| formula | symmetry | system | functional | remark | calculated Eg [eV] | lab value |
|---|---|---|---|---|---|---|
| barium strontium gold phosphide BaSrAu2P2 | Pmm2, orthorhombic | 2 + 2 superlattice | optPBE-vdW | - | 0.00 | - |
| D022 Al3Ti | I4/mmm, tetragonal | - | PBEsol+DMFT | - | 0.00 | Al3Ti (phase not stated): band gap = 0 eV (metallic, no gap) |
| V3Mo3Sn2 intermetallic | R-3, rhombohedral | 2 + 2 superlattice | HSE06 | - | 0.00 | - |
| AsBiPb2Rb2 | P3m1, trigonal | - | HSE06 | doubtful | 0.50 | - |
| YPdAsP | P4/nmm | - | PBEsol+U | - | 0.00 | - |
| RbSScSe | Pm, monoclinic | 1 + 1 superlattice | WC | - | 1.48 | - |
| Ti2MgZnGa2 intermetallic | P-6m2, hexagonal | 1 + 1 superlattice | HSE06 | - | 0.00 | - |
| Ag4SiGeS2Te4 | Cm | 1 + 1 superlattice | PBEsol | - | 0.00 | - |